Compound	Symmetry	Functional	Result
La<sub>4</sub>Y<sub>4</sub>Sc	I4/mmm, #139	r2SCAN	formation energy per atom 0.06 eV per atom
Ba3Sc2Bi4	C2/m	r2SCAN+rVV10 shifted to the HSE06 gap	refractive index for 589 nm light polarised at an angle of 18° to the a-axis 3.30; RI at 589 nm (14° from the c axis) 3.47; real part of the refractive index for E ∥ b at 589 nm 3.77
CaFe5Si3	Cmcm	r2SCAN	N(E<sub>F</sub>) 0.49 per eV per atom
Y<sub>4</sub>Ru<sub>2</sub>Rh	R-3m, #166	r2SCAN	absorption cross section per unit volume of a small sphere in water from 400 to 700 nm 19 μm²/μm³; absorption cross section per unit volume of a small sphere in water from 700 to 1350 nm 5.0 μm²/μm³
NiI<sub>2</sub>F<sub>2</sub>	Cmmm, #65	r2SCAN+U+rVV10	average net Bader charge per Ni atom 1.12 e; average net Bader charge per I atom 0.15 e; average net Bader charge per F atom -0.71 e
Sc<sub>2</sub>CoCu	P4/mmm, #123	r2SCAN	ε″ (interband, 3 eV) 10; ε″ (interband, 5 eV) 6.8
LiMg<sub>2</sub>OsH<sub>7</sub>	P6<sub>3</sub>/mmc, #194	r2SCAN	d<sub>NN</sub>(Os–H) 1.69 Å; d<sub>NN</sub>(Mg–H) 1.85 Å; d<sub>NN</sub>(Li–H) 2.12 Å
Sr<sub>4</sub>Ag<sub>3</sub>Ga	Pmm2, #25	r2SCAN	product of resistivity and electron mean free path along the least favourable axis 39.3 ×10⁻¹⁶ Ω m²
Ca<sub>13</sub>Nb<sub>3</sub>Si<sub>8</sub>O<sub>36</sub>	P1, #1	r2SCAN	elastic constant C<sub>45</sub> 0.8 GPa; elastic constant C<sub>46</sub> 2.6 GPa; elastic constant C<sub>56</sub> -0.2 GPa
Zr<sub>3</sub>Zn<sub>2</sub>Ga<sub>4</sub>	C2/m, #12	r2SCAN	real part of the dielectric function at 633 nm 5.3; ε″(633 nm) 19
CaPd<sub>4</sub>ZnSb<sub>2</sub>	R-3m, #166	r2SCAN	volume 19.2 A^3/atom
PdAu<sub>6</sub>Zn	I4/mmm, #139	r2SCAN	unscreened free-electron (Drude) plasma energy 7.32 eV; minimum unscreened ħω_p over polarizations 7.06 eV; −Re(ε)/Im(ε) at a wavelength of 633 nm 0.68; solar absorptivity of the opaque material 28 %; luminous transmittance of a 10 nm thick film 36 %; spectral width of the hyperbolic regime 0.00 eV
GaMo3S6	Imm2	r2SCAN	effective mass of electrons along the crystallographic a axis 0.76 m0; electron effective mass m<sub>e</sub>* along the c direction 0.81 m0; m<sub>e</sub>* along b 3.8 m0
Nb<sub>12</sub>NiIn<sub>3</sub>	Pmmm, #47	r2SCAN	number of electrons in occupied 5p states per In atom 2.3; occupied In 5p band centre relative to E<sub>F</sub> -2.68 eV
BaCu<sub>2</sub>BSe<sub>4</sub>	I-42m, #121	r2SCAN	ε″ (interband, 3 eV) 3.4; ε″ (interband, 5 eV) 7.8
NiPtP	P2<sub>1</sub>/m, #11	r2SCAN	unscreened free-electron (Drude) plasma energy 5.16 eV; minimum unscreened ħω_p over polarizations 4.85 eV; lowest plasmon frequency 20.31 eV; −Re(ε)/Im(ε) at a wavelength of 633 nm 0.08; solar absorptivity of the opaque material 44 %; luminous transmittance of a 10 nm thick film 28 %
Sc2InIrO8	Cmmm	r2SCAN	⟨μ<sub>spin</sub>(Ir)⟩ including induced moments 1.98 Bohr magnetons
RbLiRuF6	P312	r2SCAN	volume 16.3 A^3/atom
tetragonal chromium monoboride	I4<sub>1</sub>/amd, #141	r2SCAN	maximum spin moment within an atomic sphere 0.45 Bohr magnetons
PdIn<sub>10</sub>S<sub>10</sub>	Pbam, #55	r2SCAN+SOC	energy separation of the spin-split valence bands 0.00 meV; valence-band spin-splitting coefficient α 0.00 eV Å; spin-splitting energy ΔE (CB) 0.00 meV; CB spin-splitting coefficient α 0.00 eV Å
TlHg<sub>2</sub>MnCl<sub>8</sub>	P-1, #2	r2SCAN+U+rVV10	hole effective mass along a direction 11° from [1−11] 5.8 m0; hole effective mass along a direction 24° from [011] 6.5 m0; hole effective mass along a direction 23° from [10−1] 20 m0
CaAcPuO<sub>6</sub>	P-31c, #163	r2SCAN+U	average Bader volume of Ca 11.9 Å3; average Bader volume of Ac 23.4 Å3; average Bader volume of Pu 13.0 Å3; average Bader volume of O 16.5 Å3
Sc<sub>2</sub>PdAu	P4/mmm, #123	r2SCAN	volume 18.6 A^3/atom
Sr3Mg8Zn3	Immm	r2SCAN	number of electrons in occupied 3d states per Zn atom 10; occupied Zn 3d band centre relative to E<sub>F</sub> -7.29 eV